Computed values

formula	symmetry	method	remark	result
NiRh6Ir	P4/mmm	DFT (r2SCAN)	-	states at the Fermi level 1.07 per eV per atom
Ir3Zn7	C2/m	DFT (r2SCAN)	-	bulk modulus 175 GPa
MgHfZrIn	P4/nmm	DFT (r2SCAN)	-	volume 22.0 Å³ per atom
Nd7NiBr12	R-3	r2SCAN+rVV10	4f levels left out	energy above hull 8 meV/atom; density 5.14 g/cm³; net moment without 4f moments 0.00 μB per formula unit
Zr3TiIn2	Cmmm	DFT (r2SCAN)	-	interband ε2 (0.5 eV) 85; interband ε2 (0.75 eV) 46; interband ε2 (1 eV) 35; interband ε2 (1.25 eV) 36; interband ε2 (1.5 eV) 33; interband ε2 (2 eV) 23
VMo3Cr4	Pmmm	DFT (r2SCAN)	-	unscreened plasma energy of free electrons 5.96 eV; least unscreened plasma energy over polarisations 5.67 eV; lowest plasmon 10.89 eV; sunlight absorbed by an opaque piece 38 %; daylight through a 10 nm film 11 %; width of hyperbolic range 0.00 eV
KCrCl2F	P4/mmm	r2SCAN+U	-	interband ε2 (3 eV) 0.02; interband ε2 (5 eV) 0.39
CaHCl3	P2_1/c	r2SCAN+rVV10 shifted to the HSE06 gap	-	refractive index at 589 nm (at 10° from a) 1.69; refractive index at 589 nm (along b) 1.73; refractive index at 589 nm (at 18° from c) 1.88
Rb3Re2NCl10	I4/mmm	r2SCAN+rVV10	-	electron density of states mass 3.9 m_e; effective density of conduction states at 300 K 2e+20 per cm³; distance to the next conduction band of its spin 0.02 eV; hole mass 14 m_e; hole density of states mass 9.2 m_e; effective density of valence states at 300 K 7.1e+20 per cm³
Ca2Ag2Ga	Immm	DFT (r2SCAN)	-	plasma frequency 4.42 eV; rms Fermi velocity 6.65 ×10⁵ m/s; resistivity times mean free path 18.4 ×10⁻¹⁶ Ω m²; lowest plasma frequency 2.78 eV; highest plasma frequency 5.85 eV; resistivity times mean free path along best axis 11.7 ×10⁻¹⁶ Ω m²
Mg4PdPt2Ag	R-3m	DFT (r2SCAN)	-	volume 16.1 Å³ per atom
C18H16	P2_1/c	r2SCAN+rVV10	-	formation energy -0.01 eV per atom
KFeCr2O8	C2/m	r2SCAN+U	-	mean electron effective mass 3.20 electron masses
ordered Cd0.5Zn0.5O	I-42d	DFT (r2SCAN)	-	field gradient Vzz (Cd) 4.53 ×10²¹ V/m²; field gradient's asymmetry (Cd) 0.00; field gradient Vzz (Zn) -0.68 ×10²¹ V/m²; field gradient's asymmetry (Zn) 0.00; quadrupole coupling size (Zn) 2.00 MHz; highest NQR line (Zn) 0.599 MHz
SrSiP2	I-42d	hybrid DFT (HSE06)	-	calculated band gap 1.92 eV
C3H9F5OSiTe	P21/c	r2SCAN+rVV10	-	field gradient Vzz (Te) -11.7 ×10²¹ V/m²; field gradient's asymmetry (Te) 0.22